Computed values

- InN (indium(III) nitride) (F-43m), (110) face, film thickness 16.1 Å: AM05 surface energy 1.36 J/m²
- B6P5N (P31m): DFT-PBE bulk modulus 182 GPa
- ScInN2 (R-3m), (10-10) face, film thickness 4.7 Å: DFT-PBEsol mean distance to the nearest neighbour 2.093 Å, distance between the film's outermost nuclei 4.968 Å, shortest distance between two atoms 1.975 Å
- half-Heusler MgNiBi, (110) face, film thickness 6.7 Å: DFT-PBE mean distance to the nearest neighbour 2.649 Å, distance between the film's outermost nuclei 4.591 Å, shortest distance between two atoms 2.568 Å
- AuCuSn2 (P-3m1): DFT-PBE formation energy -0.12 eV per atom
- TiCl3 (titanium(III) chloride), tin incorporated on the titanium sublattice (SnTi) in a sheet, dopant: Sn, 25%: RPBE electron affinity 5.20 eV
- MoSSe (P-3m1), ultrathin sheet, 1 layer thick: HSE06@PBE (remark: doubtful) ionization potential 5.42 eV
- B27 titanium monosilicide: PET-MAD-S 1.6 (machine-learned potential) volume 14.8 Å³ per atom